Calculated properties

crystal  system  theory  remark  result
hydroxylated wurtzite ZnO(0001), with 5.6 bridging OH per nm²  reaction Ru(EtCp)2 → Ru(EtCp)* + EtCp* (Ru(EtCp)2 = bis(ethylcyclopentadienyl)ruthenium) at a full inhibitor layer of aniline (bound by aniline + OH* → C6H6N* + H2O; 4.9 per nm²), less one molecule per cell,, 1.44 nm² cell, gas at 10 Pa  transition-state theory on optB88-vdW//r2SCAN+rVV10  not checked against measurements; a structure isn't fully relaxed; a surface atom is drawn up, over an unknown barrier; from a constrained structure, not a true saddle; the polar slab has an unscreened field; with estimated vibrations  log10 of the rate constant from the adsorbed state in s⁻¹ at 250 °C -69.5
amorphous Al2O3 with 7.2 OH/nm²  reaction [C6H5N]H* + InCp → [C6H5N]In* + CpH (InCp = (cyclopentadienyl)indium) at a full inhibitor layer of aniline (bound by aniline + OH* → C6H6N* + H2O; 4.5 per nm²), less one molecule per cell,, 1.11 nm² cell, gas at 10 Pa  transition-state theory on rev-vdW-DF2//r2SCAN+rVV10  not checked against measurements; one patch of a glass that a learned potential made; the slab has a lower form; with estimated vibrations  log10(r_net / s⁻¹) per site at 150 °C, competing reactions neglected -11.5; log10(r_net / s⁻¹) per site at 250 °C, competing reactions neglected -9.2; log10(r_net / s⁻¹) per site at 350 °C, competing reactions neglected -7.7
amorphous Ta2O5 with 4.7 OH/nm²  reaction MoCp2H2 → MoH(C5H5)2* + H* (MoCp2H2 = bis(cyclopentadienyl)dihydridomolybdenum), 1.27 nm² cell  rev-vdW-DF2//r2SCAN+rVV10  r2SCAN+rVV10 missed its lab check on barriers; one patch of a glass that a learned potential made; the slab has a lower form  activation barrier relative to the adsorbed state 1.73 eV; apparent activation energy relative to the separated reactants 0.61 eV
methylated amorphous SiO2 with 2.8 Si-CH3/nm² and 1.4 OH/nm² (model of SiOCH)  reaction O-H* + TiI4 → O-TiI3* + HI at a full inhibitor layer of (dimethylamino)trimethylsilane (bound by SiMe3(NMe2) + H* → SiC3H9* + C2H7N; 0.7 per nm²), 1.45 nm² cell, gas at 10 Pa  transition-state theory on r2SCAN+rVV10  not checked against measurements; one patch of a glass that a learned potential made; the slab may have a lower form; with estimated vibrations  k_B T² d ln k/dT for the reaction from the adsorbed state at 400 °C 0.95 eV; log10 of the prefactor of the reaction from the adsorbed state in s⁻¹ at 400 °C 13.3; log10 of the rate constant from the adsorbed state in s⁻¹ at 400 °C 6.2; log10 k_r (reverse reaction, k_r in s⁻¹) at 400 °C 9.0; activation energy from the local Arrhenius slope for gaseous product desorption at 400 °C 0.25 eV; log10 of the pre-exponential factor for product desorption in s⁻¹ at 400 °C 14.1
clean W(110) surface  HfCl4 adsorbed on a full inhibitor layer of octylphosphonic acid (bound by OctPO3H2 → PC8H18O3* + ½ H2; 5.4 per nm²), less one molecule per cell,, 1.48 nm² cell  r2SCAN+rVV10  the reference layer relaxed to a lower form  shortest Hf–H distance between the molecule and an inhibitor (Hf in the molecule, H in the inhibitor) 2.82 Å; precursor Hf height relative to the top of the undisturbed layer (highest heavy atom) 2.7 Å; net molecular charge in the adsorbed state (Bader partitioning) -0.11 e
clean Cu(111) surface  TiI4 adsorbed on a full inhibitor layer of butanethiol (bound by BuSH → C4H9S* + ½ H2; 6.1 per nm²), less one molecule per cell,, 1.48 nm² cell  transition-state theory on r2SCAN+rVV10  not checked against measurements; with estimated vibrations  Arrhenius activation energy of molecular desorption at 400 °C 0.80 eV; log10 of the prefactor of molecular desorption in s⁻¹ at 400 °C 17.4; log10 of the first-order rate constant for molecular desorption in s⁻¹ at 250 °C 9.7; log10 of the first-order rate constant for molecular desorption in s⁻¹ at 400 °C 11.4; log10 of the first-order rate constant for molecular desorption in s⁻¹ at 550 °C 12.5
bare cubic TaN(100), distorted  reaction Ru(EtCp)(NC4H4) → Ru(EtCp)* + NC4H4* (Ru(EtCp)(NC4H4) = (ethylcyclopentadienyl)(pyrrolyl)ruthenium), 1.54 nm² cell  r2SCAN+rVV10  a structure isn't fully relaxed; the ideal slab's distortion is peculiar to this cell  Bader charge on the reacting Ta atom in the transition state 2.06 e; Bader charge on the reacting Ru atom in the transition state 0.23 e
hydroxylated monoclinic ZrO2(-111), with 4.5 bridging OH per nm²  reaction O-H* + HfCl4 → O-HfCl3* + HCl at a full inhibitor layer of (dimethylamino)trimethylsilane (bound by SiMe3(NMe2) + H* → SiC3H9* + C2H7N; 3.0 per nm²), 1.33 nm² cell, gas at 10 Pa  transition-state theory on optB88-vdW//r2SCAN+rVV10  not checked against measurements; from a constrained structure, not a true saddle; the separated products may be too high; the top may be a constrained point on the way into the layer; with estimated vibrations  log10(r_net / s⁻¹) per site at 350 °C, competing reactions neglected -12.6
bare RuO2(110) surface  reaction Hf(NMe2)4 → C8H23HfN4* + H* (by C-H scission; Hf(NMe2)4 = tetrakis(dimethylamido)hafnium), 1.18 nm² cell  r2SCAN+rVV10  this method missed its lab check on barriers; r2SCAN+rVV10's magnetism here may be an artefact  activation barrier relative to the adsorbed state 0.24 eV; apparent activation energy relative to the separated reactants -4.55 eV
a-MoO3 surface (4.1 OH nm⁻²) representing the native oxide of molybdenum  reaction [C4H9O3P]H* + Ru(EtCp)2 → [C4H9O3P]Ru(EtCp)* + EtCpH (Ru(EtCp)2 = bis(ethylcyclopentadienyl)ruthenium) at a full inhibitor layer of butylphosphonic acid (bound by BuPO3H2 + OH* → PC4H10O3* + H2O; 3.4 per nm²), less one molecule per cell,, 1.46 nm² cell  r2SCAN+rVV10  not checked against measurements; may be too low, as electrons probably enter the slab's coarsely sampled conduction band; one patch of a glass that a learned potential made; the reference layer relaxed to a lower form  energy change of reaction from isolated reactants to adsorbed products 0.04 eV; reaction energy from the separated reactants to the separated products 1.80 eV
amorphous HfO2 with 6.7 OH/nm²  reaction O-H* + Ru(acac)3 → O-Ru(acac)2* + Hacac (Ru(acac)3 = tris(acetylacetonato)ruthenium), 2.39 nm² cell  r2SCAN+rVV10  not checked against measurements; one patch of a glass that a learned potential made  energy change of reaction from isolated reactants to adsorbed products -0.94 eV; reaction energy from the separated reactants to the separated products -0.49 eV; energy of desorption of the volatile product 0.45 eV
Si(100)-(2×1), with one NH2 and one H on each dimer, and every NH2 on the same side of the row  reaction Si-H* + Ru(EtCp)2 → Si-Ru(EtCp)* + EtCpH (Ru(EtCp)2 = bis(ethylcyclopentadienyl)ruthenium) at a full inhibitor layer of butanethiol (bound by BuSH + NH2* → C4H9S* + NH3; 3.4 per nm²), less one molecule per cell,, 1.18 nm² cell, gas at 10 Pa  transition-state theory on optB88-vdW//r2SCAN+rVV10  not checked against measurements; a spectator ligand has slipped on or left its metal; an unconfirmed saddle; crowded by its periodic images; with estimated vibrations  k_B T² d ln k/dT for the reaction from the adsorbed state at 250 °C 2.31 eV; log10 of the rate constant from the adsorbed state in s⁻¹ at 250 °C -11.2
clean Ru(0001) surface  reaction HfI4 → HfI3* + I* at a full inhibitor layer of ethanol (bound by EtOH → C2H5O* + ½ H2; 5.7 per nm²), 1.57 nm² cell, gas at 10 Pa  transition-state theory on optB88-vdW//r2SCAN+rVV10  not checked against measurements; an inhibitor lifts off the surface, over an unknown barrier; from a constrained structure, not a true saddle; includes a rearrangement of the surface; other bonds change too; the inhibitors move aside, over an unknown barrier; the top may be a constrained point on the way into the layer; with estimated vibrations  log10 of the rate constant from the adsorbed state in s⁻¹ at 250 °C 0.8
amorphous InGaZnO4 with 6.9 OH/nm²  reaction O-H* + RuCp2 → O-Ru(C5H5)* + CpH (RuCp2 = bis(cyclopentadienyl)ruthenium), 1.16 nm² cell  optB88-vdW//r2SCAN+rVV10  r2SCAN+rVV10 missed its lab check on barriers; one patch of a glass that a learned potential made; the slab has a lower form  activation barrier relative to the adsorbed state 1.78 eV; apparent activation energy relative to the separated reactants 0.71 eV
OH-terminated hexagonal La2O3(0001) at a coverage of 10.0 OH nm⁻²  reaction O-H* + MoCl5 → O-MoCl4* + HCl, 1.20 nm² cell  r2SCAN+rVV10  not checked against measurements; the slab has a lower form; the surface has many forms, and lower ones may exist  energy change of reaction from isolated reactants to adsorbed products -2.91 eV; reaction energy from the separated reactants to the separated products -2.77 eV; energy of desorption of the volatile product 0.14 eV
4H-SiC(0001) slab with every top-layer silicon atom terminated by one hydrogen atom  reaction Si-H* + Hf(MeCp)2Me(OMe) → Si-OMe* + HfH(MeCp)2Me (Hf(MeCp)2Me(OMe) = methoxo(methyl)bis(methylcyclopentadienyl)hafnium), 0.98 nm² cell  ωB97M-V//r2SCAN+rVV10  r2SCAN+rVV10 missed its lab check on barriers; a lower path may exist; on the hexagonally stacked one of this polytype's two terraces  activation barrier relative to the adsorbed state 2.45 eV; apparent activation energy relative to the separated reactants 1.67 eV
bare TiN(100) surface  bis(1-dimethylamino-2-propoxo)copper adsorbed on a full inhibitor layer of aniline (bound by aniline → C6H6N* + ½ H2; 4.5 per nm²), 1.78 nm² cell  optB88-vdW//r2SCAN+rVV10  not checked against measurements; its electronic state is in doubt  molecular adsorption energy (negative if bound) -0.98 eV
clean Mo(110) surface  reaction Hf(MeCp)2Me2 → Hf(MeCp)Me2* + MeCp* (Hf(MeCp)2Me2 = dimethylbis(methylcyclopentadienyl)hafnium), 1.12 nm² cell  optB88-vdW//r2SCAN+rVV10  r2SCAN+rVV10 missed its lab check on barriers; a higher saddle may lie on the way; crowded by its periodic images; the adsorbed molecule has a nearly broken bond; the saddle covers only part of the step; the saddle may be that of another motion  activation barrier relative to the adsorbed state 0.05 eV
clean Ta(110) surface  reaction MoF6 → MoF4* + F* + F* (in which further bonds part too), 1.23 nm² cell, gas at 10 Pa  transition-state theory on rev-vdW-DF2//r2SCAN+rVV10  this method missed its lab check on sticking probabilities; a higher saddle may lie on the way; a lower path may exist; from a constrained structure, not a true saddle; its electronic state is in doubt; other bonds change too; the adsorbed molecule has a nearly broken bond; the path was followed in a higher electronic state; with estimated vibrations  log10(r_net / s⁻¹) per site at 150 °C, competing reactions neglected 4.2; log10(r_net / s⁻¹) per site at 250 °C, competing reactions neglected 4.2; log10(r_net / s⁻¹) per site at 350 °C, competing reactions neglected 4.2; log10(r_net / s⁻¹) per site at 450 °C, competing reactions neglected 4.1
clean Pt(111) surface  reaction Ru(EtCp)(NC4H4) → Ru(NC4H4)* + EtCp* (Ru(EtCp)(NC4H4) = (ethylcyclopentadienyl)(pyrrolyl)ruthenium), 1.07 nm² cell  optB88-vdW//r2SCAN+rVV10  not checked against measurements; its electronic state is in doubt  energy change of reaction from isolated reactants to adsorbed products -2.29 eV
GaN(0001) surface terminated by OH on three quarters of the top Ga and by H2O on the remaining quarter  reaction O-H* + Hf(NMe2)4 → O-Hf(NMe2)3* + HNMe2 (with further changes of bonds; Hf(NMe2)4 = tetrakis(dimethylamido)hafnium), 1.05 nm² cell, gas at 10 Pa  transition-state theory on optB88-vdW//r2SCAN+rVV10  r2SCAN+rVV10 missed its lab check on sticking probabilities; a lower path may exist; a lower, reacted state exists; other bonds change too; the polar slab has an unscreened field; the slab has a lower form  log10(r_net / s⁻¹) per site at 150 °C, competing reactions neglected 3.6; log10(r_net / s⁻¹) per site at 250 °C, competing reactions neglected 1.9; log10(r_net / s⁻¹) per site at 350 °C, competing reactions neglected 0.6; log10(r_net / s⁻¹) per site at 450 °C, competing reactions neglected -0.3
Cu2O(100) with 5.6 bridging OH per nm² (a model of copper's native oxide), carrying the product of O-H* + RuCpEt(CO)2 → O-RuEt(CO)2* + CpH  H2 adsorbed, 1.43 nm² cell, gas at 10 Pa  transition-state theory on HSE06-D3(BJ)//r2SCAN+rVV10  not checked against measurements; the precursor's own reaction is doubtful  log10 θ_eq of the intact molecule at 250 °C, neglecting reactions -7.7
NH2/NH-terminated amorphous Si3N4 (4.3 NH2/nm², 4.3 NH/nm²)  reaction N-H* + Ru(EtCp)2 → N-Ru(EtCp)* + EtCpH (Ru(EtCp)2 = bis(ethylcyclopentadienyl)ruthenium) at a full inhibitor layer of (3-aminopropyl)triethoxysilane (bound by APTES → SiC9H22NO3* + H*; 1.7 per nm²), 1.16 nm² cell, gas at 10 Pa  transition-state theory on r2SCAN+rVV10  not checked against measurements; an unconfirmed saddle; its edge-sharing tetrahedra may be unusually reactive; one patch of a glass that a learned potential made; the reference layer relaxed to a lower form; the slab has a lower form; with estimated vibrations  k_B T² d ln k/dT for the reaction from the adsorbed state at 250 °C 2.73 eV; log10 of the prefactor of the reaction from the adsorbed state in s⁻¹ at 250 °C 12.9; log10 of the rate constant from the adsorbed state in s⁻¹ at 250 °C -13.3; log10 k_r (reverse reaction, k_r in s⁻¹) at 250 °C 11.1; log10 of the fraction of impinging molecules that react at 250 °C -23.9
clean Rh(111) surface  reaction MoF6 → MoF5* + F*, 0.99 nm² cell  rev-vdW-DF2//r2SCAN+rVV10  not checked against measurements; its electronic state is in doubt; r2SCAN+rVV10's magnetism here may be an artefact  reaction energy to the adsorbed products relative to the separated reactants (annealed surface) -0.59 eV